Computed values

Compound, Symmetry, Functional, Calculated band gap [eV]
CuAsP, P2_1/c, r²SCAN, 0.79